{"compound": "Ga5AlN5As", "space_group": "P3m1, #156", "system": "neutral arsenic vacancy (V_As), 48-atom simulation cell", "method": "TPSSh", "total spin magnetic moment of the cell [Bohr magnetons]": 1, "maximum atom-resolved spin moment [Bohr magnetons]": 0.156}